With DFT (LDA), we obtain for Ba2 Cu6 Ga3 Sr1 (C2/m) (remark: doubtful: it includes the strain energy of another functional's geometry) a mixing enthalpy with respect to R-3m BaCu<sub>2</sub>Ga and R-3m SrCu<sub>2</sub>Ga of 3.056 meV per atom.